4-atom Sn cluster on CH3-terminated Si(111), with one CH3 per top-layer Si atom, lowest-energy isomer identified, without surface reaction; DFT-PBEsol (remark: the same calculation in r2SCAN+rVV10 missed its lab check; may include a change of the surface itself); energy to detach one atom as an isolated adatom: 3.55 eV